Simulation summary

At the HSE level, the B-Cu pair (B_Si–Cu_i) in alpha-quartz silicon(IV) oxide (charge +1, spin 1/2, about C1 symmetry, nucleus: O with 2 Si at 1.65 to 1.66 Å, 2.44 Å from the atom with the most spin) shows a ¹⁷O principal hyperfine coupling constant (smallest in magnitude) of -14.8 MHz, an intermediate-magnitude principal value of the ¹⁷O hyperfine tensor of -14.9 MHz, a ¹⁷O principal hyperfine coupling constant (largest in magnitude) of -33.2 MHz and a core-polarization contribution to the ¹⁷O isotropic hyperfine coupling constant of 4.42 MHz.
At the HSE level, a Cr-for-Hf substitution (CrHf) in monoclinic hafnium(IV) oxide (P2_1/c, No. 14) (charge +2, spin 1, about C1 symmetry, nucleus: O with 3 Hf at 2.05 to 2.14 Å, 5.23 Å from the atom with the most spin) (remark: a lower, rearranged state exists) shows a ¹⁷O principal hyperfine coupling constant (smallest in magnitude) of 0.56 MHz, an intermediate-magnitude principal value of the ¹⁷O hyperfine tensor of 0.76 MHz, a ¹⁷O principal hyperfine coupling constant (largest in magnitude) of -22.4 MHz and a core-polarization contribution to the ¹⁷O isotropic hyperfine coupling constant of 6.43 MHz.